{"formula": "Th7Ru3", "sg": "P63mc", "xc": "r²SCAN, from the optical spectrum", "plasma frequency ω_p of the free electrons [eV]": 2.04}
{"formula": "Ca2Ag2I", "sg": "R-3m", "xc": "r²SCAN+rVV10, from the optical spectrum", "plasma frequency ω_p of the free electrons [eV]": 3.61}
{"formula": "Ni3Al2Si4", "sg": "P-3m1", "xc": "r²SCAN, from the optical spectrum", "plasma frequency ω_p of the free electrons [eV]": 6.10}
{"formula": "1T-ZrTe2", "sg": "P-3m1", "xc": "r²SCAN+rVV10, from the optical spectrum", "plasma frequency ω_p of the free electrons [eV]": 1.66}
{"formula": "NaHgSn", "sg": "P63/mmc", "xc": "r²SCAN+rVV10, from the optical spectrum", "plasma frequency ω_p of the free electrons [eV]": 5.64}
{"formula": "Nb3Au2", "sg": "I4/mmm", "xc": "r²SCAN, from the optical spectrum", "plasma frequency ω_p of the free electrons [eV]": 4.25}
{"formula": "CaZnGa", "sg": "Imm2", "case": "wavelength: 633, thickness: 10", "xc": "PBEsol, from the optical spectrum", "plasma frequency ω_p of the free electrons [eV]": 3.98}
{"formula": "Ca2Al3Si", "sg": "R-3m", "case": "wavelength: 633, thickness: 10", "xc": "PBEsol, from the optical spectrum", "plasma frequency ω_p of the free electrons [eV]": 4.91}
{"formula": "MgPd2Sn2", "sg": "P-3m1", "case": "wavelength: 633, thickness: 10", "xc": "r²SCAN, from the optical spectrum", "plasma frequency ω_p of the free electrons [eV]": 4.84}
{"formula": "SrSb3", "sg": "Pm-3m", "case": "wavelength: 513, thickness: 10", "xc": "r²SCAN+rVV10, from the optical spectrum", "plasma frequency ω_p of the free electrons [eV]": 7.15}
{"formula": "NaCu2S2", "sg": "Pnnm", "xc": "r²SCAN, from the optical spectrum", "plasma frequency ω_p of the free electrons [eV]": 3.34}
{"formula": "KNa4Au", "sg": "P4/mmm", "xc": "r²SCAN, from the optical spectrum", "plasma frequency ω_p of the free electrons [eV]": 4.19}